Compound & Symmetry & Case & Method & Remark & Result \\
\hline
surface-bound CH$_3$N(CH$_3$)CH$_2$CN(CH$_2$)CH$_3$ on silicon-terminated NiSi$_2$(111) & - & - & RPBE//rev-vdW-DF2 & the same calculation in rev-vdW-DF2 missed its lab check & ΔE$_f$ (vs. CH$_4$(g), NH$_3$(g), H$_2$(g)) 8.39 eV \\
neutral Br atom interacting with a neutral Pt atom in vacuum & - & lowest electronic state found, relative to the separate atoms & scalar-relativistic Hartree-Fock & not checked against measurements & energy relative to the separated atoms at R = 0.35 Å 9326.4 eV; energy relative to the separated atoms at R = 0.4 Å 6418.7 eV; energy relative to the separated atoms at R = 0.45 Å 4530.1 eV; energy relative to the separated atoms at R = 0.5 Å 3225.0 eV; energy relative to the separated atoms at R = 0.6 Å 1697.0 eV; energy relative to the separated atoms at R = 0.7 Å 967.5 eV \\
gaseous NiCl2(C2H4) & - & - & PBE0-D3(BJ) & - & molecular dipole 3.80 D; highest occupied molecular orbital eigenvalue, ε$_{HOMO}$ -8.07 eV; calculated ΔE$_{HOMO}$-LUMO 4.28 eV; zero-point correction 146.5 kJ/mol; molar entropy under standard conditions of pressure, 298 K 379 J/(mol K); harmonic IR peak position of the most intense band 472 cm^-1 \\
Cu & Fm-3m & cleavage through a sheet of Pb on Cu sites in the (111) plane, 4.52 Pb per nm² or 1 per 4 primitive cells of the plane, neutral cell, cut between atomic planes 2.06 Å apart & r2SCAN meta-GGA & not checked against measurements & change in rigid work of separation per Pb atom relative to the pure crystal -1.59 eV; critical cleavage stress σ$_c$ for rigid separation 14.2 GPa; relative change in cohesive strength (peak traction) vs. the pure crystal -36.0 % \\
4H-carborundum & - & silicon divacancy (V$_{\mathrm{Si}}$–V$_{\mathrm{Si}}$), on the hexagonal site of Si and the hexagonal site of Si, net spin 6 μB at charge -2 and 5 μB at charge -3, in a metastable form at charge -2 & r2SCAN + one-dimensional multiphonon theory with HSE06 coupling & the same atoms are lower as another defect; the spin is unsure; the pair isn't bound at some charges; from an extrapolated curve; other routes probably dominate; such values missed their lab check badly, and real capture can be far faster & direct NMP hole capture cross section, 300 K, charge state -3 6.1e-24 cm² \\
gas-phase ligand exchange Al(CH3CH(CH3)O)(CH3)2 + SiH3N(CH3)2 → Al(CH3CH(CH3)O)(N(CH3)2)(CH3) + SiH3CH3 & - & - & PW6B95-D3(BJ)//ωB97X-D3(BJ) & not checked against measurements & ΔH‡ (298 K, singlet path, vs. separated reactants) 5.5 kJ/mol \\
quartz (silicon dioxide) & P3$_2$21 & As$_{\mathrm{i}}$ migration, path: the lowest for long-range travel along one line, charge -1 & r2SCAN meta-GGA & not checked against measurements & E$_{mig}$ 0.81 eV \\
surface reaction SiF$_2$CH$_3$_ads → CH$_3$_ads + SiF$_2$_ads over Mo(110) & - & - & rev-vdW-DF2 & - & C-Si bond length in the transition state (breaking bond) 2.33 angstrom; TS imaginary mode frequency with a frozen slab (absolute value) 173 cm^-1; net adsorbate charge at the transition state from Bader analysis -0.69 e; zero-point energy correction to the forward activation energy -0.06 eV \\
the aqueous cleavage of the Si-Ge bond of SiH(GeH3)(SiH3)-GeH3 (a cluster model of SiGe) by F⁻ & - & 3 further explicit waters, etchant at 1 mol/L, associative path & ωB97M-V/C-PCM//B3LYP-D4 & this method missed its lab check; the change with temperature is unreliable; ωB97M-V's barriers for Ge and SiGe are far above those from measured etch rates & log10(k$_{Eyring}$/s⁻¹) per bond at 80 °C with 1 mol/L etchant -1.4 \\
CCO* dissociation to C2* + O* at the (111) surface of nickel & - & - & RPBE//rev-vdW-DF2 & - & E$_a$ from the adsorbed reactant 2.76 eV \\
β-Si3N4(10-10) with 4.5 NH2 and 4.5 NH per nm² & - & reaction N-H* + Hf(NMe2)4 → N-Hf(NMe2)3* + HNMe2 (first ligand exchange), 1.32 nm² cell & ωB97M-V//r2SCAN+rVV10 & not checked against measurements & adsorption energy prior to reaction, negative for binding -1.29 eV; energy change on going from the separated reactants to the separated products -0.92 eV; overall reaction energy at the best site found, separated reactants to separated products -1.22 eV; reaction energy from separated reactants to adsorbed products, before desorption -1.73 eV; energy of desorption of the gaseous product 0.80 eV \\
dissociative electron attachment to gas-phase NbH$_5$ yielding NbH$_4$⁻ + H & - & - & ωB97M-V//ωB97X-D3(BJ) & not checked against measurements & thermochemical threshold E$_{th}$(0 K) 0.57 eV \\
amorphous In-Zn oxide (In:Zn = 1:1) & - & In atom (neighbours O at 2.11, 2.12, 2.14, 2.15 and 2.16 Å; nearest metal Zn at 3.19 Å; 2.42 Å from the defect) at interstitial H (charge +1; as a hydroxyl; nearest metals Zn at 2.2 Å, Zn at 2.3 Å, In at 2.4 Å, Zn at 2.8 Å and In at 2.9 Å) & LAK on r2SCAN geometries & such values missed their lab check, which had only other elements; a learned potential made the glass & ¹¹⁵In quadrupole coupling C_Q (eQV_zz/h) 223 MHz; asymmetry parameter of the nuclear quadrupole interaction 0.40 \\
neutral Mo atom interacting with a neutral W atom in vacuum & - & lowest electronic state found, relative to the separate atoms & scalar-relativistic MP2 & not checked against measurements; lacks spin-orbit coupling, which matters here; less sure, as one determinant describes the pair poorly & energy relative to the separated atoms at R = 1.2 Å 71.62 eV; energy relative to the separated atoms at R = 1.3 Å 38.96 eV; energy relative to the separated atoms at R = 2 Å -5.073 eV \\
amorphous WO3 with 4.1 OH per nm² (a model of tungsten's native oxide), carrying the product of O-H* + MoO2Cl2 → O-MoO2Cl* + HCl & - & reaction MoO2Cl* + H2 → MoHO2* + HCl, 1.46 nm² cell & r2SCAN+rVV10 & one patch of a glass that a learned potential made; the precursor's own reaction is doubtful & Bader charge of the reacting Mo atom at the transition state 2.58 e; Bader charge of the reacting Cl atom at the transition state -0.48 e \\
gaseous ZnH(OSiMe3)⁺ & - & doublet, cation of: hydrido(trimethylsiloxo)zinc & ωB97X-D3(BJ) & - & zero-point energy correction 3.255 eV \\
Ru$_2$Si & Pnma & Ru interstitial (Ru$_{\mathrm{i}}$), Ru-Ru dumbbell on Ru's site, oriented about ⟨010⟩ & RPBE + dilute-defect thermodynamics with r2SCAN vibrations & not checked against measurements & log10 c$_{eq}$ (per lattice site) at 400 °C, stoichiometric composition -27.1; log10 c$_{eq}$ (per lattice site) at 400 °C, Ru-rich by 0.2 at.% -25.6; log10 c$_{eq}$ (per lattice site) at 400 °C, Si-rich by 0.2 at.% -28.5 \\
Zn-Hf co-doped wurtzite GaN with 16.7% Zn and 16.7% Hf on the cation sites & - & stress-free, one quasi-random Ga32Zn8Hf8N48 cell & r2SCAN meta-GGA & not checked against measurements & thickness-extensional coupling factor squared, k_t² 6.2 % \\
gaseous GaCl(OSiMe3) & - & name: chloro(trimethylsiloxo)gallium & ωB97M-V//ωB97X-D3(BJ) & not checked against measurements & first adiabatic ionization energy (cation relaxes to a rearranged structure) 5.98 eV \\
wurtzite AlN & P63mc & H on N's site & DD-RSH-CAM & - & nearest-neighbour distance d$_{NN}$ of H (neighbour: Al), charge +2 2.05 angstrom; off-center displacement of H (charge state +2) 0.14 angstrom; nearest-neighbour distance d$_{NN}$ of H (neighbour: Al), charge 0 1.64 angstrom; off-center displacement of H (charge state 0) 1.75 angstrom; nearest-neighbour distance d$_{NN}$ of H (neighbour: Al), charge -1 1.70 angstrom; off-center displacement of H (charge state -1) 1.37 angstrom \\
reaction CH3N* → CH3* + N* on Si-terminated ZrSi2(021) (axes c < a < b) & - & - & harmonic transition-state theory on rev-vdW-DF2 & this method missed its lab check on barriers & log10 of the forward rate constant in s⁻¹ at 200 °C -7.9; log10 of the forward rate constant in s⁻¹ at 300 °C -4.2; log10 of the forward rate constant in s⁻¹ at 400 °C -1.5; common logarithm of the rate constant of the back reaction in s⁻¹ per site, at 300 °C and unit coverages -10.3 \\
romarchite (stannous oxide) & - & oxygen divacancy (V$_{\mathrm{O}}$–V$_{\mathrm{O}}$), charge 0 & r2SCAN meta-GGA & the vacancy's electrons may be shared out unevenly & avg. Bader charge (2 O sites, 4.9 Å from defect center) -1.31 e \\
the gas-phase dissociative ionization e⁻ + Co(CO)(NO)(N2) → Co(CO)(NO) + N2⁺ + 2 e⁻ & - & - & ωB97M-V//ωB97X-D3(BJ) & not checked against measurements; spin-contaminated & thermochemical threshold E$_{th}$(0 K) 16.46 eV \\
w-AlN:Nd with Nd at 4.17% of cation sites & - & stress-free, one quasi-random Al46Nd2N48 cell & HSE06 hybrid DFT & - & open-circuit LA velocity along c, v$_L$^D 10.38 km/s \\